Computed values

According to r2SCAN+rVV10, Mo2O2BrCl7 [P1, triclinic] has a ΔH_mix relative to MoOCl4 (I4) and MoOBr4 (I4) of 1.280 meV atom⁻¹.